LAK on r2SCAN geometries gives a Zn atom (bonded to 4 O; 3.36 Å from the defect) at an O vacancy holding two H (charge +2; as one H on metal and a hydroxyl; the missing O was bonded to 3 In; nearest metals In at 1.9 Å, In at 2.3 Å, In at 2.7 Å, Zn at 3.3 Å and Zn at 3.4 Å) in amorphous InZnO_x (In/Zn = 1/1) (remark: such values missed their lab check; a learned potential made the glass; includes a lasting rearrangement of the glass) a nuclear quadrupole coupling constant C_Q of ⁶⁷Zn of 22.9 MHz. HSE06 on r2SCAN geometries gives a Zn atom (bonded to 4 O; 3.83 Å from the defect) at an O vacancy holding one H (charge -1; as H on metal; the missing O was bonded to 1 Ga and 3 Zn; nearest metals Ga at 1.7 Å, Zn at 1.8 Å, Zn at 2.3 Å, Zn at 2.6 Å and Zn at 3.1 Å) in amorphous GaZnO_x (Ga/Zn = 1/5) (remark: such values missed their lab check; a learned potential made the glass; it may ionize in a larger cell; metals trap two of the electrons, and in HSE06 such forms are almost never as stable as charge +1; the sign means little, as η is near 1) a nuclear quadrupole coupling constant C_Q of ⁶⁷Zn of -22.4 MHz. LAK on r2SCAN geometries gives a Zn atom (neighbours O at 1.95, 1.99 and 2.04 Å; H at 1.64 Å; nearest metal Zn at 2.84 Å; 1.64 Å from the defect) at interstitial H (charge -1; as H on metal; nearest metals Zn at 1.6 Å, Ga at 1.8 Å, Zn at 2.4 Å, Ga at 3.0 Å and Zn at 3.1 Å) in amorphous Ga-Zn oxide (Ga:Zn = 1:1) (remark: such values missed their lab check; a learned potential made the glass; usually not the lowest form at this charge) a nuclear quadrupole coupling constant C_Q of ⁶⁷Zn of 17.2 MHz and an asymmetry parameter η of the electric field gradient tensor of 0.28. HSE06 on r2SCAN geometries predicts that a Zn atom (bonded to 4 O; 3.55 Å from the defect) at an O vacancy (charge +2; the missing O was bonded to 1 In and 3 Zn; nearest metals Zn at 2.5 Å, In at 2.8 Å, Zn at 2.9 Å, Zn at 3.0 Å and Zn at 3.1 Å) in amorphous In-Zn oxide (In:Zn = 1:2) (remark: such values missed their lab check; a learned potential made the glass; the sign means little, as η is near 1) has a nuclear quadrupole coupling constant C_Q of ⁶⁷Zn of -17.3 MHz. HSE06 on r2SCAN geometries predicts that a Zn atom (bonded to 4 O; 2.90 Å from the defect) at interstitial H (charge +1; as a hydroxyl; nearest metals Zn at 2.3 Å, Zn at 2.4 Å, In at 2.5 Å, In at 2.7 Å and Zn at 2.9 Å) in amorphous In-Zn oxide (In:Zn = 1:5) (remark: such values missed their lab check; a learned potential made the glass) has a nuclear quadrupole coupling constant C_Q of ⁶⁷Zn of -21.2 MHz. r2SCAN gives a Zn atom (bonded to 4 O; 3.65 Å from the defect) at an O vacancy holding one H (charge +1; as H on metal; the missing O was bonded to 2 In and 2 Zn; nearest metals In at 1.8 Å, In at 2.1 Å, Zn at 2.4 Å, Zn at 2.7 Å and Zn at 2.9 Å) in a-InGaZnO (In:Ga:Zn = 5:1:6) (remark: such values missed their lab check; a learned potential made the glass; includes a lasting rearrangement of the glass) a nuclear quadrupole coupling constant C_Q of ⁶⁷Zn of -20.5 MHz and an asymmetry parameter η of the electric field gradient tensor of 0.79. r2SCAN predicts that a Zn atom (bonded to 4 O at 1.92 to 2.04 Å) in amorphous In-Ga-Zn oxide (In:Ga:Zn = 2:1:3) (defect-free, quenched sample 6) (remark: such values missed their lab check; a learned potential made the glass) has a nuclear quadrupole coupling constant C_Q of ⁶⁷Zn of -16.9 MHz and an asymmetry parameter η of the electric field gradient tensor of 0.54. HSE06 on r2SCAN geometries gives a Zn atom (bonded to 4 O at 1.95 to 2.00 Å) in amorphous In-Zn oxide (In:Zn = 1:3) (defect-free, quenched sample 6) (remark: such values missed their lab check; a learned potential made the glass) a nuclear quadrupole coupling constant C_Q of ⁶⁷Zn of 24.3 MHz. r2SCAN gives a Zn atom (bonded to 4 O; 3.97 Å from the defect) at an O vacancy with one H 3.9 Å away (charge -1; as H on metal; the missing O was bonded to 4 Zn; the metals nearest to the vacant site are Zn at 1.6 Å, Zn at 1.8 Å, Zn at 1.9 Å, Zn at 2.1 Å and Zn at 2.9 Å) in amorphous GaZnO_x (Ga/Zn = 1/2) (remark: such values missed their lab check; a learned potential made the glass; it may ionize in a larger cell; metals trap two of the electrons, and in HSE06 such forms are almost never as stable as charge +1) a nuclear quadrupole coupling constant C_Q of ⁶⁷Zn of 22.3 MHz and an asymmetry parameter η of the electric field gradient tensor of 0.32. LAK on r2SCAN geometries gives a Zn atom (bonded to 3 O and 1 H; to 4 O without the defect; 1.87 Å from the defect) at an O vacancy holding two H (charge 0; as two H on metals; the missing O was bonded to 1 In and 3 Zn; nearest metals Zn at 1.8 Å, In at 1.9 Å, Zn at 2.0 Å, Zn at 3.2 Å and Zn at 3.2 Å) in reduced-density amorphous InGaZnO₄ (ρ = 4.75 g cm⁻³) (remark: such values missed their lab check; a learned potential made the glass; includes a lasting rearrangement of the glass) a nuclear quadrupole coupling constant C_Q of ⁶⁷Zn of -34.0 MHz. r2SCAN gives a Zn atom (bonded to 4 O; 3.22 Å from the defect) at an O vacancy holding one H (charge -1; as H on metal; the missing O was bonded to 3 Ga; nearest metals Ga at 1.6 Å, Ga at 1.7 Å, Ga at 2.2 Å, Zn at 3.3 Å and Ga at 3.5 Å) in amorphous GaZnO_x (Ga/Zn = 2/1) (remark: such values missed their lab check; a learned potential made the glass; metals trap two of the electrons) a nuclear quadrupole coupling constant C_Q of ⁶⁷Zn of 11.4 MHz and an asymmetry parameter η of the electric field gradient tensor of 0.43. HSE06 on r2SCAN geometries gives a Zn atom (bonded to 4 O; 3.67 Å from the defect) at interstitial H (charge -1; as a hydroxyl; nearest metals Ga at 2.4 Å, Ga at 2.5 Å, In at 3.1 Å, Ga at 3.3 Å and Ga at 3.3 Å) in a-InGaZnO (In:Ga:Zn = 1:2:1) (remark: such values missed their lab check; a learned potential made the glass; metals trap two of the electrons, and in HSE06 such forms are almost never as stable as charge +1; includes a lasting rearrangement of the glass) a nuclear quadrupole coupling constant C_Q of ⁶⁷Zn of 23.4 MHz.